Calculated properties

compound, space group, case, theory, calculated smallest direct gap [eV]
PbCdSSe, P63mc, -0.75% uniaxial strain along [0001], WC, 1.093
ordered CuIn₀.₅Al₀.₅O₂, "P3̄m1, no. 164", under biaxial strain of +3% in the (101̄0) plane, RPBE, 1.175